Calculated properties

Task: estimate the r2SCAN meta-GGA result for the Nb_W–Hᵢ pair in 2H-WSe₂ (2H polytype, at the measured lattice, charge 0, C2v symmetry, local vibrational mode: the 2nd highest of 4).
Answer: kinetic energy distribution (KED) fraction for the H atom in the defect 1 and inclination to the c axis of the motion of the hydrogen atom in the defect 90 °

Task: estimate the RPBE result for a single Al adatom on Cu(110) under 3% of biaxial compression (remark: the same calculation in r2SCAN+rVV10 missed its lab check on metal adatoms; the adatom is metastable, as it's lower once it enters or rearranges the surface).
Answer: Eb of the adatom relative to the free atom (negative = bound) -3.400 eV

Q: What does r2SCAN meta-GGA give for an O atom (bonded to 3 Ga; 3.63 Å from the defect) at an O vacancy (charge +2; the missing O was bonded to 4 Ga; nearest metals Ga at 2.0 Å, Ga at 2.1 Å, Ga at 2.3 Å, Ga at 2.4 Å and Ga at 3.6 Å) in amorphous Ga-Zn oxide (Ga:Zn = 5:1) (remark: such values missed their lab check; a learned potential made the glass)?
A: The NQCC C_Q for ¹⁷O is 5.59 MHz and the quadrupolar asymmetry is 0.58.

Task: estimate the r²SCAN with HSE06 band edges result for the Ba_Ti defect in cubic perovskite SrTiO₃ (remark: a further charge may be stable).
Answer: highest thermodynamically stable charge state 0.00 e and lowest stable charge state q -2 e